Within DFT-LDA, Rb3ClBr2 (P-3m1) (on the lattice of Cs3ClBr2) is found to have a VRH shear modulus G of 7.05 GPa, a Hill-averaged Young's modulus of 16.96 GPa, a c11 of 18.30 GPa, a c12 of 4.46 GPa and a c13 of 5.69 GPa.
Within PET-MAD-S 1.6 (machine-learned potential), tetragonal As2 Bi1 Cd4 K4 Sb1 (I4mm) is found to have a VRH shear modulus G of 14.96 GPa, a Hill-averaged Young's modulus of 37.45 GPa, a c11 of 46.47 GPa, a c12 of 17.01 GPa, a c13 of 15.21 GPa and a c33 of 39.46 GPa.
MoP2 (C2/m) was studied in SevenNet-l3i5 (machine-learned potential), where its VRH shear modulus G equals 60.95 GPa, its Hill-averaged Young's modulus equals 163.4 GPa, its Poisson's ratio (Hill) equals 0.340, its speed of sound (longitudinal, polycrystalline) equals 6.544 km/s, its transverse sound velocity vt of the polycrystalline aggregate equals 3.220 km/s and its elastic-constant Debye temperature TD equals 437.8 K.
triclinic Br2 I2 Li2 Zn1 (P1) was studied in PET-MAD-S 1.6 (machine-learned potential), where its VRH shear modulus G equals 6.64 GPa, its Hill-averaged Young's modulus equals 17.26 GPa, its Poisson's ratio (Hill) equals 0.298, its speed of sound (longitudinal, polycrystalline) equals 2.473 km/s, its transverse sound velocity vt of the polycrystalline aggregate equals 1.325 km/s and its elastic-constant Debye temperature TD equals 140.4 K.
Within DFT (PBEsol), hexagonal Ag1 Cu1 O4 Y2 (P-6m2) is found to have a VRH shear modulus G of 32.77 GPa, a Hill-averaged Young's modulus of 90.25 GPa, a c11 of 183.1 GPa, a c12 of 65.71 GPa and a c13 of 88.61 GPa.
Within GFN1-xTB (tight binding), monoclinic Al5 In1 P5 Sb1 (Cm) is found to have a VRH shear modulus G of 31.21 GPa, a Hill-averaged Young's modulus of 81.56 GPa, a Poisson's ratio (Hill) of 0.307, an empirical Vickers hardness estimate of 4.712 GPa, a speed of sound (longitudinal, polycrystalline) of 5.892 km/s and a transverse sound velocity vt of the polycrystalline aggregate of 3.110 km/s.
GaInAl2N4 (C2/m) (on the lattice of ScInAl2N4) was studied in DFT (PBEsol), where its VRH shear modulus G equals 121.6 GPa, its Hill-averaged Young's modulus equals 300.0 GPa, its Poisson's ratio (Hill) equals 0.234, its speed of sound (longitudinal, polycrystalline) equals 7.598 km/s and its transverse sound velocity vt of the polycrystalline aggregate equals 4.478 km/s.
rhombohedral Ag1 In4 (R-3m) was studied in MACE-MPA-0 (machine-learned potential), where its VRH shear modulus G equals 4.93 GPa, its Hill-averaged Young's modulus equals 14.14 GPa, its c11 equals 41.46 GPa, its c12 equals 30.06 GPa, its c13 equals 34.82 GPa and its c33 equals 43.23 GPa.
Li2HgGeS3Se (Cm) was studied in DFT (PBEsol), where its VRH shear modulus G equals 15.82 GPa, its Hill-averaged Young's modulus equals 42.10 GPa, its Poisson's ratio (Hill) equals 0.331, its speed of sound (longitudinal, polycrystalline) equals 3.778 km/s and its transverse sound velocity vt of the polycrystalline aggregate equals 1.899 km/s.
Within PET-OMat-S (machine-learned potential), trigonal Mo3 Nb4 Ru2 (P-3m1) is found to have a VRH shear modulus G of 88.09 GPa, a Hill-averaged Young's modulus of 233.8 GPa, a c11 of 338.9 GPa, a c12 of 162.8 GPa, a c13 of 177.9 GPa and a c33 of 312.2 GPa.
cubic Re2 V1 (Fd-3m) was studied in DFT (r2SCAN) (remark: doubtful), where its VRH shear modulus G equals 104.1 GPa, its Hill-averaged Young's modulus equals 275.9 GPa, its c11 equals 359.6 GPa, its c12 equals 214.3 GPa, its c44 equals 132.5 GPa and its Poisson's ratio (Hill) equals 0.325.
Ru2Pt7 (P-31m) was studied in MACE-MPA-0 (machine-learned potential), where its VRH shear modulus G equals 95.36 GPa, its Hill-averaged Young's modulus equals 256.5 GPa, its c11 equals 427.4 GPa, its c12 equals 215.3 GPa, its c13 equals 187.9 GPa and its c33 equals 440.3 GPa.
Within MACE-MPA-0 (machine-learned potential), orthorhombic Al1 Co1 Pt1 (Pnma) is found to have a VRH shear modulus G of 68.07 GPa, a Hill-averaged Young's modulus of 181.8 GPa, a relative energy vs. the C2/m polymorph of 16.67 meV/atom, a Poisson's ratio (Hill) of 0.335, a speed of sound (longitudinal, polycrystalline) of 4.886 km/s and a transverse sound velocity vt of the polycrystalline aggregate of 2.432 km/s.
Within MACE-MPA-0 (machine-learned potential), orthorhombic Lu3 Nb1 O7 (Pnma) is found to have a VRH shear modulus G of 66.90 GPa, a Hill-averaged Young's modulus of 173.1 GPa, a Poisson's ratio (Hill) of 0.294, a speed of sound (longitudinal, polycrystalline) of 5.191 km/s, a transverse sound velocity vt of the polycrystalline aggregate of 2.804 km/s and an elastic-constant Debye temperature TD of 396.8 K.
Within PET-OMat-S (machine-learned potential), tetragonal Fe1 Lu4 Mg3 (P4/mmm) is found to have a VRH shear modulus G of 26.92 GPa, a Hill-averaged Young's modulus of 67.95 GPa, a c11 of 104.2 GPa, a c12 of 6.13 GPa, a c13 of 38.21 GPa and a c33 of 57.60 GPa.
monoclinic Cs1 Cu2 H3 O10 S2 (C2/m) was studied in DFT (r2SCAN), where its VRH shear modulus G equals 17.26 GPa, its Hill-averaged Young's modulus equals 42.42 GPa, its Poisson's ratio (Hill) equals 0.229, its speed of sound (longitudinal, polycrystalline) equals 3.702 km/s, its transverse sound velocity vt of the polycrystalline aggregate equals 2.196 km/s and its elastic-constant Debye temperature TD equals 311.5 K.